Computed values

Task: estimate the ωB97X-D3(BJ) result for gaseous ZrCp(NMe2)3⁻ (doublet, anion of: (cyclopentadienyl)tris(dimethylamido)zirconium) (remark: the ion is at best metastable).
Answer: widest N–Zr–N angle 111 deg